{"formula": "the gas-phase reaction Y(NEtMe)3 + H2O → Y(NEtMe)2(OH) + HNEtMe", "xc": "ωB97M(2)//PBE0-D3(BJ)", "remark": "not checked against measurements", "reaction enthalpy at 298 K [kJ/mol]": -76.0}
{"formula": "protonolysis channel of the gas-phase Al(CH₃)₂Cl + HN(CH₃)₂ reaction leading to Al(N(CH₃)₂)(CH₃)₂ + HCl", "xc": "PW6B95-D3(BJ)//ωB97X-D3(BJ)", "reaction enthalpy at 298 K [kJ/mol]": 75.4}
{"formula": "gas-phase reaction CdMe2 + H2O → CdMe(OH) + CH4", "xc": "CCSD(T)//PBE0-D3(BJ)", "remark": "not checked against measurements", "reaction enthalpy at 298 K [kJ/mol]": -40.5}
{"formula": "reaction WCl₅(g) + SiHCl₃(g) → W(SiCl₃)Cl₄(g) + HCl(g)", "xc": "ωB97M-V//ωB97X-D3(BJ)", "remark": "not checked against measurements; strong spin-orbit coupling is left out", "reaction enthalpy at 298 K [kJ/mol]": 72.4, "Gibbs energy of reaction at 100 °C and 1 bar [kJ/mol]": 80.1, "Gibbs energy of reaction at 200 °C and 1 bar [kJ/mol]": 82.4, "Gibbs energy of reaction at 300 °C and 1 bar [kJ/mol]": 84.6, "Gibbs energy of reaction at 400 °C and 1 bar [kJ/mol]": 86.8}
{"formula": "gas-phase reaction SnH3(SMe) → SnH2 + MeSH", "xc": "ωB97M-V//PBE0-D3(BJ)", "remark": "not checked against measurements", "reaction enthalpy at 298 K [kJ/mol]": 125.5, "Gibbs energy of reaction at 298 K and 1 bar [kJ/mol]": 82, "Gibbs energy of reaction at 500 K and 1 bar [kJ/mol]": 52, "Gibbs energy of reaction at 700 K and 1 bar [kJ/mol]": 22}
{"formula": "gas-phase reaction IrCp(C2H4)2 + H2 → IrH(C2H4)2 + CpH", "xc": "ωB97M-V//PBE0-D3(BJ)", "remark": "not checked against measurements", "reaction enthalpy at 298 K [kJ/mol]": 194.0, "Gibbs energy of reaction at 298 K and 1 bar [kJ/mol]": 172, "Gibbs energy of reaction at 500 K and 1 bar [kJ/mol]": 156, "Gibbs energy of reaction at 700 K and 1 bar [kJ/mol]": 142}
{"formula": "the gas-phase reaction Al(CH3CH(CH2)CH3)2I → Al(CH3CH(CH2)CH3)(CH3)I + CH3CHCH2", "xc": "ωB97M(2)//PBE0-D3(BJ)", "remark": "not checked against measurements", "reaction enthalpy at 298 K [kJ/mol]": 83.5}
{"formula": "gas-phase reaction TaI3 → TaI2 + I", "xc": "rev-vdW-DF2//PBE0-D3(BJ)", "remark": "not checked against measurements; a ground state's spin is unsure", "reaction enthalpy at 298 K [kJ/mol]": 327.6}